First-principles data

Hf3FeIr2 [P4/mmm], -2.4% isotropic strain within the (001) plane by PBEsol+SOC → largest local spin magnetic moment μ_spin 0.938 Bohr magnetons, max. abs. orbital moment on a single atom 0.036 Bohr magnetons